Computed values

When orthorhombic Sr<sub>4</sub>SiGeO<sub>8</sub> in F222 is calculated with vdW-DF-cx, the calculated band gap is 3.73 eV.
When CaGaIn5 in P4/mmm is calculated with MS1 (remark: doubtful: it includes the strain energy of another functional's geometry), the formation energy is -0.20 eV per atom.